Calculated properties

When tetragonal barium borate (BaB2O4) in I422 is calculated with r2SCAN meta-GGA, the net spin moment is 0.0 μB per atom.
When NaCuTa2N4 in P-3m1 is calculated with r2SCANh, the net spin moment is 0.0 μB per atom.
We ran r2SCAN+rVV10 on tetragonal CsKAgNbS4 in I-4 and found that its interband spacing to the next-higher band at the electron band edge is 0.59 eV, its smallest separation ΔE_min to the next band for near-edge hole states is 0.51 eV, its m_h* along the lightest direction is 0.95 mₑ, its highest hole effective mass in any crystal direction is 2.88 mₑ, its magnitude of the exchange splitting of the valence band edge is 0.00 eV and its separation ΔE between the top valence band and the next lower band at the hole band edge is 0.60 eV.
We ran r2SCAN+U on monoclinic La12Ni8O27 in Cm and found that its maximum magnetic moment on an individual atom is 1.62 Bohr magnetons, its magnetic polarization J is 0.00 T and its energy advantage of parallel spin alignment over the best alternative arrangement is -37 meV per magnetic atom.